LiRh (P-6m2), on the lattice of LiPt by PBE (remark: doubtful) → Fermi velocity averaged over the Fermi surface 3.108 10⁵ m/s, free-carrier plasma energy in the c direction 0.853 eV, ρλ product along [001] 299.1 10⁻¹⁶ Ω m²